Computed values

Within HSE06, a Mg–Be defect pair (Mg_C–Be_C) in cubic diamond (C) (charge 0, spin 1, about C3v symmetry, nucleus: C with 4 C at 1.53 to 1.55 Å, 2.38 Å from the atom with the most spin, mean of 3 alike) is found to have a ¹³C Fermi contact term a of 11.3 MHz, a ¹³C anisotropic hyperfine parameter b (A∥ = a + 2b) of 2.14 MHz, an integrated spin magnetization in the atom's Voronoi volume of 0.030 electrons, a s contribution to the site's PAW-sphere spin magnetisation of 0.004 electrons and a p-orbital spin population in the atom's PAW sphere of 0.021 electrons.

Within PBEsol on HSE06 geometries, Sc on Si's site next to vanadium (V, which isn't a vacancy) on Si's site in 4H-SiC in P63mc (4H polytype, charge +1, spin 1/2, on the quasi-cubic site of Si and the quasi-cubic site of Si, about C1 symmetry, nucleus: C with 3 Si at 1.86 to 1.88 Å and 1 Sc at 2.17 Å, with the most spin) is found to have a ¹³C Fermi contact term a of 30.0 MHz, a ¹³C anisotropic hyperfine parameter b (A∥ = a + 2b) of 29.8 MHz and an integrated spin magnetization in the atom's Voronoi volume of 0.318 electrons.

Within HSE06, C on O's site next to Ca on Ga's site in β-Ga2O3 in C2/m (charge 0, spin 1/2, on the O site with 3 Ga at a mean 1.91 Å and the Ga site with 6 O at a mean 2.00 Å, about C1 symmetry, nucleus: C with 1 O at 1.42 Å, 2 Ga at 1.95 to 2.06 Å and 1 Ca at 2.58 Å, part of the defect and with the most spin) is found to have a ¹³C Fermi contact term a of 95.3 MHz, a ¹³C anisotropic hyperfine parameter b (A∥ = a + 2b) of 67.4 MHz, an integrated spin magnetization in the atom's Voronoi volume of 0.713 electrons, a s contribution to the site's PAW-sphere spin magnetisation of 0.026 electrons and a p-orbital spin population in the atom's PAW sphere of 0.361 electrons.

A Ge–C defect pair (Ge_Al–C_Al) in corundum (Al2O3) (charge +1, spin 1/2, about C3 symmetry, nucleus: C with 3 O at 1.39 Å, part of the defect and with the most spin) was studied in PBEsol on HSE06 geometries, where its ¹³C Fermi contact term a equals 328 MHz, its ¹³C anisotropic hyperfine parameter b (A∥ = a + 2b) equals 73.6 MHz and its integrated spin magnetization in the atom's Voronoi volume equals 0.626 electrons.

Within PBEsol on HSE06 geometries, a C–C defect pair (C_N–C_N) in Al1 N1 (charge +3, spin 1/2, about Cs symmetry, nucleus: C with 1 C at 1.34 Å and 4 Al at 1.93 to 2.30 Å, part of the defect, 1.34 Å from the atom with the most spin) is found to have a ¹³C Fermi contact term a of 4.52 MHz, a ¹³C anisotropic hyperfine parameter b (A∥ = a + 2b) of 26.3 MHz and an integrated spin magnetization in the atom's Voronoi volume of 0.274 electrons.

A vacancy–C defect pair (V_B–C_N) in B1 N1 in F-43m (charge 0, spin 1, about C3v symmetry, nucleus: C with 3 B at 1.56 Å, part of the defect, 2.78 Å from the atom with the most spin) was studied in PBEsol on HSE06 geometries, where its ¹³C Fermi contact term a equals -1.01 MHz, its ¹³C anisotropic hyperfine parameter b (A∥ = a + 2b) equals -2.68 MHz and its integrated spin magnetization in the atom's Voronoi volume equals -0.022 electrons.

Within PBEsol on HSE06 geometries, a F–C defect pair (F_O–C_O) in monoclinic ZrO2 in P21/c (charge 0, spin 1/2, on the O site with 4 Zr at a mean 2.21 Å and the O site with 3 Zr at a mean 2.09 Å, about C1 symmetry, nucleus: C with 4 Zr at 2.20 to 2.27 Å, part of the defect and with the most spin) (remark: this charge is never the stable one) is found to have a ¹³C Fermi contact term a of 28.5 MHz, a ¹³C anisotropic hyperfine parameter b (A∥ = a + 2b) of 51.6 MHz and an integrated spin magnetization in the atom's Voronoi volume of 0.621 electrons.

C on O's site next to W on Hf's site in monoclinic HfO2 in P21/c (charge -2, spin 1, on the O site with 4 Hf at a mean 2.20 Å, about C1 symmetry, nucleus: C with 1 W at 2.04 Å and 3 Hf at 2.10 to 2.17 Å, part of the defect, 2.04 Å from the atom with the most spin) was studied in HSE06, where its ¹³C Fermi contact term a equals -11.5 MHz, its ¹³C anisotropic hyperfine parameter b (A∥ = a + 2b) equals -1.70 MHz, its integrated spin magnetization in the atom's Voronoi volume equals 0.085 electrons, its s contribution to the site's PAW-sphere spin magnetisation equals -0.003 electrons and its p-orbital spin population in the atom's PAW sphere equals 0.013 electrons.

A Ti–C defect pair (Ti_Hf–C_O) in ordered Hf0.5Zr0.5O2 in Pc (polar orthorhombic phase, Hf and Zr in alternate (001) planes, charge +1, spin 1/2, on the O site with 2 Hf and 1 Zr at a mean 2.11 Å, about C1 symmetry, nucleus: C with 1 O at 1.38 Å, 1 Ti at 2.02 Å, 1 Hf at 2.29 Å and 2 Zr at 2.59 to 2.94 Å, part of the defect and with the most spin) was studied in PBEsol on HSE06 geometries (remark: this charge is never the stable one), where its ¹³C Fermi contact term a equals 31.2 MHz, its ¹³C anisotropic hyperfine parameter b (A∥ = a + 2b) equals 47.9 MHz and its integrated spin magnetization in the atom's Voronoi volume equals 0.540 electrons.

A C–B defect pair (C_N–B_Si) in N2 O1 Si2 in Cmc21 (charge -1, spin 1/2, about C1 symmetry, nucleus: C with 1 B at 1.63 Å and 2 Si at 1.81 Å, part of the defect and with the most spin) was studied in r²SCAN on HSE06 geometries (remark: in a test radical the isotropic part was over 25% off the all-electron value), where its ¹³C Fermi contact term a equals 117 MHz and its ¹³C anisotropic hyperfine parameter b (A∥ = a + 2b) equals 68.0 MHz.